Calculated properties

Formula  Symmetry  Case  Method  Result
tetragonal NbAlC  P4/nmm  neutral C-site vacancy, 48 atoms per supercell  r2SCAN+D3(BJ)-ATM  density of states N(E) averaged over approximately E_F ± 0.4 eV 0.436 states/eV per atom
orthorhombic ordered Zr0.5Ti0.5TaN2  Pmm2  Hf replacing Ti, 1 in every 4 substituted  BEEF-vdW  density of states N(E) averaged over approximately E_F ± 0.4 eV 0.365 states/eV per atom
cubic Ni3Sb  Pm-3n  neutral N in an interstitial position, 32 atoms per supercell  WC  density of states N(E) averaged over approximately E_F ± 0.4 eV 0.906 states/eV per atom
tetragonal YSc2Pt9  P4/mmm  neutral Sc-site vacancy, 24 atoms per supercell  r2SCAN+D3(BJ)+SOC  density of states N(E) averaged over approximately E_F ± 0.4 eV 0.757 states/eV per atom
cubic Cr3Ni  Pm-3n  Au replacing Ni, 1 in every 8 substituted  DFT-PBEsol  density of states N(E) averaged over approximately E_F ± 0.4 eV 1.342 states/eV per atom
Ti4NbNi3Ge4  Pm  Au substituting for Ni (3-fold site), 1 in 6  vdW-DF-cx  density of states N(E) averaged over approximately E_F ± 0.4 eV 0.707 states/eV per atom
Ba2YHfO6  Fm-3m  neutral Y-on-Ba antisite, 40-atom cell  vdW-DF2  density of states N(E) averaged over approximately E_F ± 0.4 eV 0.726 states/eV per atom
cubic MgLa7  Fm-3m  neutral antisite Mg on the La sublattice (next to 12 La), 32 atoms per supercell  OFR2  density of states N(E) averaged over approximately E_F ± 0.4 eV 1.387 states/eV per atom
cubic Rh6SnSb  Fm-3m  As replacing Sn, 1 in every 4 substituted  DFT-r2SCAN  density of states N(E) averaged over approximately E_F ± 0.4 eV 0.827 states/eV per atom
monoclinic Sc6IrRh3Cu2  Cm  -  DFT-PBEsol  density of states N(E) averaged over approximately E_F ± 0.4 eV 0.577 states/eV per atom; enthalpy of mixing ΔH_mix from the Cmmm end members Sc3Ir2Cu and Sc3Rh2Cu -2.797 meV atom⁻¹
tetragonal SrPdRhGe2  I-4m2  neutral antisite Ge on the Pd sublattice, 25 atoms per supercell  DFT-HSE06  density of states N(E) averaged over approximately E_F ± 0.4 eV 0.421 states/eV per atom
Pd2Pt8Ag  C2/m  -  DFT-PBEsol  density of states N(E) averaged over approximately E_F ± 0.4 eV 1.359 states/eV per atom
tetragonal LaY14Zr  P4/mmm  neutral Zr self-interstitial, 32 atoms per supercell  DFT-PBEsol  density of states N(E) averaged over approximately E_F ± 0.4 eV 1.392 states/eV per atom
tetragonal Sr2Zn3Al4Si  P-4m2  neutral Zn self-interstitial, 30 atoms per supercell  r2SCAN+D3(BJ)-ATM  density of states N(E) averaged over approximately E_F ± 0.4 eV 0.282 states/eV per atom
A15 Mo3Ge  Pm-3n  vanadium replacing Mo, 1 in every 24 substituted  DFT-PBEsol  density of states N(E) averaged over approximately E_F ± 0.4 eV 0.504 states/eV per atom
cubic Ca3Cu4Ga4  I-43m  Pt replacing Cu, 1 in every 16 substituted  r2SCAN+SOC  density of states N(E) averaged over approximately E_F ± 0.4 eV 0.427 states/eV per atom